Simulation summary

| formula | case | theory | remark | isotope shift of the harmonic wavenumber (¹⁵N in place of ¹⁴N at the defect's N) [cm-1] |
|---|---|---|---|---|
| ferroelectric orthorhombic HfO$_{2}$ | complex of Mg at the Hf position and N at the O position, charge +2, at a 3-fold site of O, C1 symmetry, local vibrational mode: the highest of 2 | r2SCAN | its lab check passed, but had no case like this | -22.8 |